| crystal | space group | case | method | remark | result |
|---|---|---|---|---|---|
| Na2CdSiO4 | Pc | - | DFT-r2SCAN | - | net magnetic moment μ 0.00 μ_B/atom |
| ScAl4N5 | R3m | temperature: 300, grain: 20, mass of: Sc, mass: 69.7 | Boltzmann equation in r2SCAN, with Sc's mass set to 69.7 | - | average lattice thermal conductivity at room temperature (BTE, r2SCAN) with the atomic mass of one element changed 88.03 W/m·K; lattice thermal conductivity along the most conductive direction at room temperature (BTE, r2SCAN, atomic mass of one element changed) 120.44 W/m·K; smallest principal component of the lattice thermal conductivity tensor at room temperature from the Boltzmann transport equation with r²SCAN and a modified mass for one element 23.21 W/m·K; ratio of maximum to minimum directional lattice thermal conductivity at room temperature from the Boltzmann transport equation with r2SCAN and an altered atomic mass for one element 5.19; orientationally averaged lattice thermal conductivity κl at room temperature with monoisotopic elements and mass substitution on one species (Peierls–Boltzmann equation, r2SCAN) 88.10 W/m·K; mean relative phonon linewidth at room temperature (BTE, r2SCAN, one element's mass changed) 0.30 % |
| MnFe3Co4 | Im-3m | - | DFT-r2SCAN | - | ΔEf -0.23 eV per atom |
| SnGe | R-3m | (10-17) surface | DFT-r2SCAN | - | surface energy 0.85 J/m^2 |
| Hf2Ru3Sb2 | R3m | - | optB86b-vdW | - | net magnetic moment μ 0.00 μ_B/atom |
| CaPtTeO6 | P312 | temperature: 300 | Boltzmann equation in PET-MAD, on a structure that the potential relaxed and DFT didn't | - | off-diagonal fraction κOD/κL at room temperature (phonon Boltzmann transport, MLFF) 1.14 %; relative contribution of four-phonon processes to the scattering of heat-carrying modes at room temperature, from the Boltzmann transport equation with a machine-learned potential 4.8 %; phonon mean free path at 50% cumulative lattice thermal conductivity at room temperature (BTE, machine-learning potential) 48.4 nm; lattice thermal conductivity along the a axis at room temperature from the Boltzmann transport equation with a machine learning interatomic potential 16.55 W/m·K; κL along b at room temperature (BTE, MLIP) 16.55 W/m·K; κph ∥ c (300 K, BTE, ML potential) 4.56 W/m·K |
| MgCrP2O7 | P-1 | temperature: 600 | DFT-HSE06 | without scattering by spins | largest principal value of the lattice thermal conductivity tensor at 600 K (HSE06, phonon BTE) 3.35 W/m·K; isotropic average of κl at 600 K in the absence of isotopic disorder (HSE06 Boltzmann transport calculation) 2.67 W/m·K; a-axis lattice thermal conductivity at 600 K (BTE, HSE06) 2.59 W/m·K; lattice thermal conductivity along the b axis at 600 K from the Boltzmann transport equation with HSE06 3.15 W/m·K; phonon thermal conductivity along c at 600 K from Boltzmann transport calculations with the HSE06 hybrid functional 2.17 W/m·K |
| CdAlGe3Si3AsS | R3m | - | DFT-r2SCAN | - | ΔEf -0.24 eV per atom |
| SrCaTi2O6 | R3 | - | DFT-r2SCAN | - | theoretical band gap 2.94 eV |
| PtHf5Sn6S24 | P-31m | - | rev-vdW-DF2 | - | theoretical band gap 0.77 eV |
| KTiOF3 | Ama2 | - | r2SCANh | - | theoretical lowest direct bandgap 5.33 eV; crystallographic density Dx 2.95 g/cm^3; decomposition energy (negative if stable) 56 meV atom⁻¹ |
| CsZnInAs2 | P42/mmc | - | HSE06+D3 | - | theoretical band gap 0.71 eV |
| MnFe3(PO4)4 | Pc | - | r2SCAN+U | - | theoretical band gap 1.95 eV |
| RhSbO4 | I41md | - | DFT-r2SCAN | - | atomic volume 11.2 A^3/atom |
| Pd2InSb | P4/mmm | (100) surface | DFT-PBEsol | perhaps lowered by a distortion | surface energy 0.61 J/m^2 |
| GaAl2As3 | P63mc | - | r2SCAN+rVV10 | - | crystallographic density Dx 4.26 g/cm^3; decomposition energy (negative if stable) 4 meV atom⁻¹; E_coh 3.83 eV per atom |
| PdPt4Ga12 | P-3m1 | - | DFT-r2SCAN | - | crystallographic density Dx 9.51 g/cm^3; decomposition energy (negative if stable) 50 meV atom⁻¹; E_coh 4.05 eV per atom; DOS(EF) 0.39 per eV per atom |
| Li3Pd2Be13 | P-6m2 | (20-21) surface | DFT-PBEsol | - | surface energy 1.99 J/m^2 |
| Pb10Hf3Sn7O30 | R3 | - | r2SCAN+rVV10 | - | G 69 GPa; elastic modulus (E) 177 GPa |
| CaB2C16 | Cm | - | DFT-r2SCAN | - | direction-averaged CLTE at room temperature (full QHA with r2SCAN) 1.8 ppm/K; percentage of the positive CTE contribution offset by negative-Grüneisen modes at room temperature (r2SCAN) 64 % |
| MgZnIn4Ge2N8 | Pc | - | r2SCANh | - | theoretical band gap including spin-orbit coupling 1.77 eV; crystallographic density Dx 6.28 g/cm^3; decomposition energy (negative if stable) 15 meV atom⁻¹ |
| InSb3O6 | P21/c | gap: G0W0, wavelength: 193, period: 100, width: 30, height: 150 | r2SCAN+rVV10 with the gap of G0W0@r2SCAN, with independent particles | - | n (film, λ = 193 nm) 2.45; film extinction coefficient at 193 nm 0.93 |
| PdIn | Pm-3m | (211) surface | DFT-r2SCAN | - | vacuum work function 4.49 eV |
| LiCuS2 | Pnnm | - | DFT-r2SCAN | - | bulk modulus K 44 GPa |